r²SCAN gives H bound to the Mo vacancy in MoC (molybdenum monocarbide) in P$\bar{6}$m2, no. 187 (nearest neighbors of H: 1 C) a Bader charge of H of 0.05 e and a Bader volume of H of 3.4 Å³.